Within r²SCAN, ZrAl [P4/mmm] is found to have an avg. Bader charge (Zr) of 0.77 e and an avg. Bader charge (Al) of -0.77 e.

Within r²SCAN, the 119Sn Mössbauer spectrum of Mg2In3Sn3 [Pmmm] is found to have an average isomer shift relative to CaSnO3 or SnO2 of 2.67 mm/s.